Q: What does HSE06 at r2SCAN's lattice give for a Si substitutional on Ga in ZnGaInO4 (P2/m) (row-ordered Ga/Zn, charge state +1, Cs symmetry)?
A: The average Si–O bond length over 4 bonds to the defect Si is 1.659 angstrom.